DFT results

With r²SCAN and r²SCAN+rVV10, we obtain for YAgTe2 [P-421m, tetragonal] (remark: signs depend on the cell's orientation) an electronic contribution to the electro-optic coefficient r41 of 0.04 pm/V and an electronic contribution to the electro-optic coefficient r63 of 0.03 pm/V.
Calculations on LiVO2(TeO3) [P212121, orthorhombic] with r2SCAN (remark: signs depend on the cell's orientation) yield an electronic contribution to the electro-optic coefficient r41 of -0.61 pm/V, an electronic contribution to the electro-optic coefficient r52 of -0.56 pm/V and an electronic contribution to the electro-optic coefficient r63 of -0.64 pm/V.